crystal & symmetry & system & observed & theory & remark & formation energy [eV/atom] \\
\hline
MgCrFe$_4$O$_8$ & #44 & - & - & PBE+U & - & -1.9 \\
Cs$_2$K$_4$Mn$_2$O$_5$ & #136 & - & - & PBE+U & - & -1.5 \\
Sn$_4$PbGeTe$_6$ & #12 & - & - & DFT (LDA) & - & -0.2 \\
Hf$_2$TiC$_3$ & #164 & - & - & DFT-PBEsol & doubtful: it includes the strain energy of another functional's geometry & -0.9 \\
SrNi$_2$Al$_9$ & #191 & - & - & DFT-PBE & - & -0.4 \\
Ta2NbC3 & Immm & - & - & LAK & doubtful: it includes the strain energy of another functional's geometry & -0.7 \\
Ga2NP & P-6m2 & - & - & rVV10 & - & 0.4 \\
ZrSi$_4$C$_5$ & #156 & - & - & MACE-MPA-0 (machine-learned potential) & - & -0.1 \\
NbSbI & #156 & - & - & DFT (LDA) & - & -0.3 \\
GaB$_3$P$_4$ & #38 & ordered Ima2 structure & - & DFT-PBE & doubtful: it includes the strain energy of another functional's geometry & -0.2 \\
Ge$_2$SiN$_4$ & #6 & - & - & PET-OMat-S (machine-learned potential) & - & -0.4 \\
CaZnAsI & #25 & - & - & PBE+D3(BJ) & - & -0.7 \\
Cr$_6$Co$_7$Ga$_{16}$ & #225 & - & - & DFT-PBE & - & -0.1 \\
HfZr$_2$S$_6$ & #164 & - & - & DFT-PBE & doubtful: it includes the strain energy of another functional's geometry & -1.3 \\
ZrFe2C & Fm-3m & - & - & MACE-MPA-0 (machine-learned potential) & - & 0.8 \\
HfTa$_3$Si$_4$ & #25 & - & - & MACE-MPA-0 (machine-learned potential) & - & -0.3 \\
Pb$_2$Si$_3$C$_4$Ge & #156 & - & - & LAK & doubtful: it includes the strain energy of another functional's geometry & 0.4 \\
MgPbO2 & P4mm & - & - & rev-vdW-DF2 & - & -1.8 \\
GaAlO3 & Pmn21 & - & - & DFT-PBE & - & -2.3 \\
V$_6$PtSi & #200 & - & - & MS2 & doubtful: it includes the strain energy of another functional's geometry & -0.4 \\
MgZn$_5$S$_3$Se$_3$ & #6 & - & - & DFT-PBE & - & -0.8 \\
Ga$_2$BiBr & #187 & - & - & PET-OMAD-S (machine-learned potential) & doubtful: it includes the strain energy of another functional's geometry & -0.1 \\
ZrC$_2$ & #141 & - & - & DFT (LDA) & - & 1.7 \\
zinc-blende AlAs & F-43m & - & formation enthalpy -27.8 kcal/mol (298 K) & WC & - & -0.5 \\
Nb2WHfO8 & C2/m & - & - & DFT-PBEsol & doubtful: it includes the strain energy of another functional's geometry & -2.7 \\
CuBO$_2$ & #14 & - & - & SevenNet-l3i5 (machine-learned potential) & doubtful: it relaxed to a cell whose proportions differ from the given one's by over 8% & -1.5 \\
ScTi$_6$V & #187 & - & - & DFT (LDA) & - & 0.1 \\
ZrSiC2 & P3m1 & - & - & DFT-PBEsol & - & 0.0 \\
WSi$_2$C$_3$ & #44 & - & - & rSCAN & doubtful: it includes the strain energy of another functional's geometry & 0.2 \\
ReNBr & P-6m2 & - & - & MACE-MPA-0 (machine-learned potential) & doubtful: it includes the strain energy of another functional's geometry & 0.8 \\
ordered Sn$_{0.1}$Si$_{0.4}$Ge$_{0.5}$ & #160 & - & - & DFT-PBEsol & - & 0.1 \\
La$_2$RuAlO$_6$ & #12 & - & - & DFT (r2SCAN) & doubtful: it includes the strain energy of another functional's geometry & -3.0 \\